Simulation summary

crystal  symmetry  system  functional  result
Sc4ZrAg  P4/mmm  -  DFT (PBEsol)  elastic constant C$_{33}$ 97.20 GPa; elastic constant C$_{44}$ 49.41 GPa; Poisson's ratio (Voigt–Reuss–Hill average) 0.295; polycrystalline longitudinal sound velocity 4.823 km s⁻¹; speed of sound (shear waves, polycrystal) 2.599 km s⁻¹; Debye characteristic temperature from elastic data 308.2 K
Al$_5$PdY  P4/mmm  -  r2SCAN meta-GGA  elastic constant C$_{33}$ 201.5 GPa; elastic constant C$_{44}$ 61.67 GPa; Poisson's ratio (Voigt–Reuss–Hill average) 0.215; polycrystalline longitudinal sound velocity 6.587 km s⁻¹; speed of sound (shear waves, polycrystal) 3.967 km s⁻¹; Debye characteristic temperature from elastic data 496.5 K
In$_5$LiLa  P4/mmm  -  DFT (PBEsol)  elastic constant C$_{33}$ 98.07 GPa; elastic constant C$_{44}$ 25.16 GPa; Poisson's ratio (Voigt–Reuss–Hill average) 0.257; polycrystalline longitudinal sound velocity 3.534 km s⁻¹; speed of sound (shear waves, polycrystal) 2.022 km s⁻¹; Debye characteristic temperature from elastic data 230.3 K
Al$_2$BP$_2$As  I$\bar{4}$m2  -  r2SCAN meta-GGA  elastic constant C$_{33}$ 195.9 GPa; elastic constant C$_{44}$ 70.07 GPa; Poisson's ratio (Voigt–Reuss–Hill average) 0.246; Vickers hardness (empirical model) 9.255 GPa; polycrystalline longitudinal sound velocity 7.675 km s⁻¹; speed of sound (shear waves, polycrystal) 4.455 km s⁻¹
TiCaH$_4$  R$\bar{3}$m  in the unit cell of SrTiH$_4$  r2SCAN meta-GGA  elastic constant C$_{33}$ 120.0 GPa; elastic constant C$_{44}$ 50.30 GPa; Poisson's ratio (Voigt–Reuss–Hill average) 0.156; polycrystalline longitudinal sound velocity 6.697 km s⁻¹; speed of sound (shear waves, polycrystal) 4.276 km s⁻¹; Debye characteristic temperature from elastic data 635.1 K
MnLaSbO$_6$  P312  -  r2SCAN+rVV10  elastic constant C$_{33}$ 190.1 GPa; elastic constant C$_{44}$ 62.54 GPa; highest spin moment of any atom 2.640 μ_B; orbital contribution to the magnetic moment of the most magnetic element -0.018 μ_B; Poisson's ratio (Voigt–Reuss–Hill average) 0.326; polycrystalline longitudinal sound velocity 6.386 km s⁻¹
AlZr$_2$C MAX phase  -  -  r2SCAN meta-GGA  elastic constant C$_{33}$ 240.8 GPa; elastic constant C$_{44}$ 96.56 GPa; Poisson's ratio (Voigt–Reuss–Hill average) 0.197; polycrystalline longitudinal sound velocity 7.059 km s⁻¹; speed of sound (shear waves, polycrystal) 4.334 km s⁻¹; Debye characteristic temperature from elastic data 549.7 K
AlY$_3$Mg$_2$  P$\bar{3}$m1  in the unit cell of Mg$_2$Y$_3$In  r2SCAN meta-GGA  elastic constant C$_{33}$ 112.1 GPa; elastic constant C$_{44}$ 27.58 GPa; Poisson's ratio (Voigt–Reuss–Hill average) 0.210; polycrystalline longitudinal sound velocity 5.003 km s⁻¹; speed of sound (shear waves, polycrystal) 3.031 km s⁻¹; Debye characteristic temperature from elastic data 332.4 K
In$_2$MgSe$_4$  I$\bar{4}$  -  DFT (PBEsol)  elastic constant C$_{33}$ 43.61 GPa; elastic constant C$_{44}$ 22.40 GPa; Poisson's ratio (Voigt–Reuss–Hill average) 0.277; polycrystalline longitudinal sound velocity 3.163 km s⁻¹; speed of sound (shear waves, polycrystal) 1.756 km s⁻¹; Debye characteristic temperature from elastic data 192.1 K
Pb$_5$Pt$_2$  R$\bar{3}$m  -  r2SCAN meta-GGA  elastic constant C$_{33}$ 72.19 GPa; elastic constant C$_{44}$ 23.43 GPa; Poisson's ratio (Voigt–Reuss–Hill average) 0.393; polycrystalline longitudinal sound velocity 2.639 km s⁻¹; speed of sound (shear waves, polycrystal) 1.109 km s⁻¹; Debye characteristic temperature from elastic data 124.5 K
ThNa$_2$Sb$_2$  P$\bar{3}$m1  -  HSEsol  elastic constant C$_{33}$ 78.83 GPa; elastic constant C$_{44}$ 22.80 GPa; Poisson's ratio (Voigt–Reuss–Hill average) 0.328; polycrystalline longitudinal sound velocity 3.913 km s⁻¹; speed of sound (shear waves, polycrystal) 1.982 km s⁻¹; Debye characteristic temperature from elastic data 210.8 K
Al$_3$Ir$_3$Si  R$\bar{3}$m  in the unit cell of Co$_3$Al$_3$Si  HSE06 hybrid DFT  elastic constant C$_{33}$ 673.0 GPa; elastic constant C$_{44}$ 145.1 GPa; Poisson's ratio (Voigt–Reuss–Hill average) 0.335; polycrystalline longitudinal sound velocity 6.968 km s⁻¹; speed of sound (shear waves, polycrystal) 3.469 km s⁻¹; Debye characteristic temperature from elastic data 501.5 K